{"compound": "AlTaTi6C4", "space_group": "P-6m2, no. 187", "method": "SOGGA", "V/N [Å³/atom]": 12.5}